Q: What does HSE06 with spin-orbit coupling where it matters, over all directions give for K2Re3S6 (C2/c, No. 15) (carriers: electrons)?
A: The electron effective mass is 2.63 m_e.

Task: estimate the HSE06 with spin-orbit coupling where it matters, over all directions result for ZnSn(BO3)2 (R-3, No. 148).
Answer: electron effective mass 0.55 m_e

Task: estimate the HSE06 with spin-orbit coupling where it matters, over all directions result for cristobalite-type BPO4 (I-4).
Answer: electron effective mass 0.57 m_e

Task: estimate the r2SCAN+rVV10 result for BiAuW2O8 (C2/m).
Answer: electron effective mass 1.86 m_e

Q: What does HSE06 with spin-orbit coupling where it matters, over all directions give for HfSnO4 (P2/c, No. 13) (carriers: electrons)?
A: The electron effective mass is 0.48 m_e.

Task: estimate the r2SCAN, without spin-orbit coupling, over all directions result for Ca3GeN3 (R-3, No. 148).
Answer: electron effective mass 0.86 m_e

Q: What does HSE06 with spin-orbit coupling where it matters, over all directions give for orthorhombic silver tantalate?
A: The electron effective mass is 0.48 m_e.

Q: What does HSE06 with spin-orbit coupling where it matters, over all directions give for AlGeO3 (P-31m, No. 162)?
A: The electron effective mass is 0.43 m_e.

Task: estimate the HSE06 with spin-orbit coupling where it matters, over all directions result for double perovskite barium magnesium tungstate.
Answer: electron effective mass 1.21 m_e

Task: estimate the r2SCAN, without spin-orbit coupling, over all directions result for copper(I) tetrathiophosphate (Pmn21, No. 31).
Answer: electron effective mass 0.85 m_e

Task: estimate the HSE06 with spin-orbit coupling where it matters, over all directions result for NdLuO3 (Pnma) (remark: without spin-orbit coupling).
Answer: electron effective mass 0.51 m_e

Task: estimate the r2SCAN+rVV10 result for Sc4O4Se3 (Amm2, No. 38).
Answer: electron effective mass 0.19 m_e

Q: What does r2SCAN+rVV10 give for akermanite dicalcium magnesium disilicate?
A: The electron effective mass is 0.51 m_e.

Q: What does HSE06 with spin-orbit coupling where it matters, over all directions give for orthorhombic strontium tin oxide (Pnma, No. 62)?
A: The electron effective mass is 0.34 m_e.

Q: What does HSE06 with spin-orbit coupling where it matters, over all directions give for CdZn2O3 (Cc, No. 9)?
A: The electron effective mass is 0.22 m_e.

Task: estimate the HSE06 with spin-orbit coupling where it matters, over all directions result for ilmenite-type ZnSnO3 (R-3).
Answer: electron effective mass 0.24 m_e